DFT results

ordered Ta0.375Nb0.625N [Pm, no. 6]; PBEsol; min. N–1NN distance: 2.178 angstrom; longest center-to-vertex distance in the N coordination polyhedron: 2.215 angstrom
Ta8CN7 [Pm]; r2SCAN; min. N–1NN distance: 2.005 angstrom; longest center-to-vertex distance in the N coordination polyhedron: 2.144 angstrom
GeMg2N4Sn [Pc, no. 7]; PBEsol; min. N–1NN distance: 1.866 angstrom; longest center-to-vertex distance in the N coordination polyhedron: 2.118 angstrom
Al2N4ScY [P2/m, no. 10]; LDA; min. N–1NN distance: 2.071 angstrom; longest center-to-vertex distance in the N coordination polyhedron: 2.283 angstrom
Ge2N8SiSn3 [C2/m, no. 12]; PBEsol; min. N–1NN distance: 1.936 angstrom; longest center-to-vertex distance in the N coordination polyhedron: 2.136 angstrom
AlGaIn4N6 [Cm, no. 8]; PBEsol; min. N–1NN distance: 1.917 angstrom; longest center-to-vertex distance in the N coordination polyhedron: 2.172 angstrom
CN2NbTa2 [Pm, no. 6]; r2SCAN; min. N–1NN distance: 2.033 angstrom; longest center-to-vertex distance in the N coordination polyhedron: 2.201 angstrom
ZrNb7N8 [C2/m]; PBE; min. N–1NN distance: 2.178 angstrom; longest center-to-vertex distance in the N coordination polyhedron: 2.351 angstrom
ordered In0.75Al0.25N [Pm, no. 6]; r2SCAN; min. N–1NN distance: 1.885 angstrom; longest center-to-vertex distance in the N coordination polyhedron: 2.226 angstrom
ordered Sc0.25Al0.75N [Cm, no. 8]; r2SCAN; min. N–1NN distance: 1.837 angstrom; longest center-to-vertex distance in the N coordination polyhedron: 2.130 angstrom
CrMo2N6W3 [C2/m, no. 12]; PBE; min. N–1NN distance: 2.108 angstrom; longest center-to-vertex distance in the N coordination polyhedron: 2.268 angstrom
Hf2Zr3TiN6 [Cm]; PBEsol; min. N–1NN distance: 2.184 angstrom; longest center-to-vertex distance in the N coordination polyhedron: 2.314 angstrom